monoclinic TaNbW2 (P2/m), neutral Nb vacancy defect, 32-atom simulation cell
functional: PBEsol
density of electronic states g(E) within roughly 0.4 eV on either side of the Fermi level: 0.700 states/eV per atom

monoclinic Ga3Al3AsP5 (Cm)
functional: AM05
remark: doubtful: it includes the strain energy of another functional's geometry
E_f: -0.4 eV per atom